DFT results

Q: What does DFT-PBEsol give for Zr at the Ti position (Zr_Ti) (site 2 of 3) in Ge₃Pt₄SiTi₄ [Amm2, No. 38] (on 1 of 8 sublattice sites)?
A: The substitution energy E_sub is -0.23 eV.

Q: What does DFT-PBEsol give for Ta at the Zr position (Ta_Zr) (6-fold site) in Ba₂O₁₆Zr₇ [R3̄, No. 148] (on 1 of 7 sublattice sites)?
A: The substitution energy E_sub is 2.44 eV.

Task: estimate the DFT-PBEsol result for Al substituting for Sn in SnSe2 [I41/amd] (1 in 8) (remark: doubtful: it includes the strain energy of another functional's geometry).
Answer: substitution energy E_sub -0.42 eV

Q: What does rev-vdW-DF2 give for Fe at the Mo position (Fe_Mo) in hexagonal MoTe₂ ((0001)-oriented, in-plane biaxial strain of +2%, 1 of 8 sites doped)?
A: The substitution energy E_sub is 1.47 eV.

Q: What does DFT-r2SCAN give for Bi at the Ge position (Bi_Ge) (site 2 of 2) in Ge₂Sb₂Te₅ [Cm, No. 8] (on 1 of 8 sublattice sites) (remark: doubtful: it includes the strain energy of another functional's geometry)?
A: The substitution energy E_sub is -0.33 eV.

Task: estimate the MS2 result for Au substituting for Ni in RuNiAl2 [Fm-3m] (1 in 8) (remark: doubtful: it includes the strain energy of another functional's geometry).
Answer: substitution energy E_sub 1.00 eV

Q: What does r2SCAN+rVV10 give for Sn at the Nb position (Sn_Nb) in NbTe₈W₃ [Pm, No. 6] (on 1 of 4 sublattice sites) (remark: doubtful: it includes the strain energy of another functional's geometry)?
A: The substitution energy E_sub is 3.11 eV.

Q: What does DFT-PBEsol give for F at the O position (F_O) (next to 4 Mg and 2 Zn) in MgO₂Zn [P4/mmm, No. 123] (on 1 of 16 sublattice sites) (remark: doubtful)?
A: The substitution energy E_sub is 1.06 eV.

Q: What does PBE+D3(BJ) give for Ta at the Mo position (Ta_Mo) in MoS₃SeW [P3m1, No. 156] (on 1 of 4 sublattice sites)?
A: The substitution energy E_sub is -0.65 eV.

Q: What does DFT-r2SCAN give for As at the Ge position (As_Ge) (site 6 of 6) in Ge₃Sn₂ [Cm, No. 8] (on 1 of 18 sublattice sites) (remark: doubtful: it includes the strain energy of another functional's geometry)?
A: The substitution energy E_sub is 0.36 eV.

Task: estimate the DFT-PBE result for Ge at the In position (Ge_In) (site 1 of 3) in Al₂As₄In₃Sb [P1, No. 1] (on 1 of 9 sublattice sites) (remark: doubtful: it includes the strain energy of another functional's geometry).
Answer: substitution energy E_sub 0.97 eV

Q: What does MACE-MPA-0 (machine-learned potential) give for Hf substituting for Ti in Ti2PbC [P63/mmc] (1 in 16)?
A: The substitution energy E_sub is 0.02 eV.